Task: estimate the r2SCAN on HSE06 geometries result for an In–Si defect pair (In_Si–Si_i) in c-Si (charge 0, spin 1/2, about Cs symmetry, nucleus: Si with 3 Si at 2.34 to 2.35 Å and 1 In at 2.59 Å, 2.94 Å from the atom with the most spin) (remark: probably depends on the cell's size; the isotropic part lacks core polarization).
Answer: ²⁹Si isotropic hyperfine coupling constant -32.8 MHz and axial component b of the ²⁹Si hyperfine tensor (A∥ = a + 2b) -2.80 MHz

Task: estimate the r2SCAN on HSE06 geometries result for a B–H defect pair (B_Ge–H_i) in zinc-blende SiGe (an ordered alloy, charge -1, spin 1/2, about C3v symmetry, nucleus: Si with 4 Ge at 2.39 to 2.41 Å, 3.71 Å from the atom with the most spin, mean of 3 alike) (remark: this charge is never the stable one; probably depends on the cell's size; the isotropic part lacks core polarization).
Answer: ²⁹Si isotropic hyperfine coupling constant -33.3 MHz and axial component b of the ²⁹Si hyperfine tensor (A∥ = a + 2b) -1.28 MHz

Task: estimate the DFT-HSE06 result for an O–O defect pair (O_C–O_i) in 4H-SiC [P63mc] (4H polytype, charge +1, spin 1/2, on the hexagonal site of C, about Cs symmetry, nucleus: Si with 4 C at 1.86 to 1.89 Å, 2.97 Å from the atom with the most spin, mean of 2 alike) (remark: this charge is never the stable one; the isotropic part lacks core polarization).
Answer: ²⁹Si isotropic hyperfine coupling constant -26.9 MHz and axial component b of the ²⁹Si hyperfine tensor (A∥ = a + 2b) -1.41 MHz

Task: estimate the DFT-HSE06 result for a C-for-O substitution in alpha-quartz SiO2 [P3221] (charge -1, spin 1/2, about C1 symmetry, nucleus: Si with 3 O at 1.65 to 1.66 Å and 1 C at 1.74 Å, 1.74 Å from the atom with the most spin) (remark: the isotropic part lacks core polarization).
Answer: ²⁹Si isotropic hyperfine coupling constant 45.7 MHz and axial component b of the ²⁹Si hyperfine tensor (A∥ = a + 2b) -3.80 MHz

Task: estimate the DFT-HSE06 result for a Sb-for-Si substitution in beta-Si3N4 (charge 0, spin 1/2, about Cs symmetry, nucleus: Si with 4 N at 1.70 to 1.73 Å, 3.23 Å from the atom with the most spin) (remark: this charge is never the stable one; the isotropic part lacks core polarization).
Answer: ²⁹Si isotropic hyperfine coupling constant -10.0 MHz and axial component b of the ²⁹Si hyperfine tensor (A∥ = a + 2b) -1.11 MHz

Q: What does r2SCAN on HSE06 geometries give for a N-for-O substitution in Hf1 O4 Si1 [I41/amd] (charge 0, spin 1/2, about Cs symmetry, nucleus: Si with 3 O at 1.62 Å and 1 N at 1.71 Å, 1.71 Å from the atom with the most spin) (remark: the isotropic part lacks core polarization)?
A: The ²⁹Si isotropic hyperfine coupling constant is 36.1 MHz and the axial component b of the ²⁹Si hyperfine tensor (A∥ = a + 2b) is 0.96 MHz.